PBEsol on HSE06 geometries run on tetragonal SrTiO3 (space group I4/mcm), Ag on Ti's site, charge 0, spin 1/2, about C1 symmetry, nucleus: Ti with 6 O at 1.87 to 2.05 Å, 3.96 Å from the atom with the most spin, mean of 2 alike (remark: this charge is never the stable one; some of the distortion may be the host's own) finished: net spin on the atom (in its Voronoi cell) = 0.025 electrons
r²SCAN+rVV10 + harmonic transition-state theory on rescaled r²SCAN geometries and vibrations run on Ta4N5 (space group I4/m), H migration by the interstitial mechanism, no tunneling, in the fastest direction, nearly isotropic, under 1 bar of H2, as if the solution stayed dilute and no compound formed (remark: not checked against measurements) finished: log10 of the permeability in atoms/(m s) (100 °C) = -24.8, log10 of the permeability in atoms/(m s) (400 °C) = -5.0, log10 of the permeability in atoms/(m s) (800 °C) = 4.1